rhombohedral BaMgAu2 (R-3m, rhombohedral) / GGA-PBEsol / frequency of the lowest Γ-point optical mode (negative values denote imaginary frequencies): 68.69 cm⁻¹
LaFe2AlO6 (Imm2), (100) surface, 5.6 Å film / HSE03 / net spin moment: 1.00 μB/atom
rhombohedral LiLa2FeO6 (R-3, rhombohedral), Ti substitutional on Fe, 1 in 4 / r²SCAN (remark: not the ground state; doubtful: the moment doesn't fit the electron count, so bands are partly filled on this k-mesh) / total spin moment per cell: 8.593 Bohr magnetons / highest spin moment of any atom: 2.469 Bohr magnetons
β-silver mercury iodide, neutral Ag vacancy (site 2 of 2), 35-atom cell, from the pure elements / GGA-PBEsol / defect formation enthalpy ΔHf: 0.79 eV